compound; symmetry; theory; result
lanthanum copper sulfide (LaCu3S3); R-3, rhombohedral; r2SCAN meta-GGA; "mean vibrational wavenumber of the La sublattice 116 cm⁻¹; mean vibrational wavenumber of the Cu sublattice 103 cm⁻¹; mean vibrational wavenumber of the S sublattice 248 cm⁻¹"
CaFe2O4-type Y2SrO4; -; r2SCAN meta-GGA; "mean vibrational wavenumber of the Sr sublattice 138 cm⁻¹; mean vibrational wavenumber of the Y sublattice 196 cm⁻¹; mean vibrational wavenumber of the O sublattice 370 cm⁻¹"
Ca2MgB2O6; C2/m, monoclinic; r2SCAN meta-GGA; "mean vibrational wavenumber of the Ca sublattice 200 cm⁻¹; mean vibrational wavenumber of the Mg sublattice 343 cm⁻¹; mean vibrational wavenumber of the B sublattice 913 cm⁻¹; mean vibrational wavenumber of the O sublattice 482 cm⁻¹"
Ti2Pt2InSb; I-42d; r2SCAN meta-GGA; "mean vibrational wavenumber of the Ti sublattice 226 cm⁻¹; mean vibrational wavenumber of the Pt sublattice 121 cm⁻¹; mean vibrational wavenumber of the In sublattice 148 cm⁻¹; mean vibrational wavenumber of the Sb sublattice 155 cm⁻¹"
sodium nickel hydride (Na3NiH5); Cmcm, orthorhombic; r2SCAN meta-GGA; "mean vibrational wavenumber of the Na sublattice 156 cm⁻¹; mean vibrational wavenumber of the Ni sublattice 186 cm⁻¹; mean vibrational wavenumber of the H sublattice 944 cm⁻¹"
silver copper selenide (AgCuSe); Cmcm, orthorhombic; r2SCAN meta-GGA; "centroid of the phonon DOS 113 cm⁻¹; Θ_D from the first moment of the phonon DOS 217 K; largest gap in the phonon spectrum 0 cm⁻¹; zero-point energy (ZPE) 21.0 meV/atom; specific heat c_v at 298 K 0.289 J/g·K"
VBaTeO6; P-31c, trigonal; r2SCAN meta-GGA; "mean vibrational wavenumber of the Ba sublattice 88 cm⁻¹; mean vibrational wavenumber of the V sublattice 325 cm⁻¹; mean vibrational wavenumber of the Te sublattice 241 cm⁻¹; mean vibrational wavenumber of the O sublattice 442 cm⁻¹"
VPbO3Cl; Pnma, orthorhombic; r2SCAN+rVV10; "mean vibrational wavenumber of the Pb sublattice 62 cm⁻¹; mean vibrational wavenumber of the V sublattice 368 cm⁻¹; mean vibrational wavenumber of the O sublattice 434 cm⁻¹; mean vibrational wavenumber of the Cl sublattice 167 cm⁻¹"